Formula, Space group, Case, Functional, Surface energy [J/m²]
PtNi6Zn2 (100), #12, thickness t = 11.3 Å, DFT (r2SCAN), 1.9